| crystal | case | functional | remark | bond length Ni-H [Å] | shortest bond length Ni-Ni [Å] | longest bond length Ni-Ni [Å] |
|---|---|---|---|---|---|---|
| pristine Ni(111) | surface Ni atom (bonded to H and 9 Ni; level with the adsorbate-free surface's top heavy atom; one of 2 alike) beside the adsorbed product of the step SiH4 → SiH3* + H*, coverage 1.20 per nm² | r2SCAN+rVV10 | the product may have lower forms | 1.72 | 2.40 | 2.48 |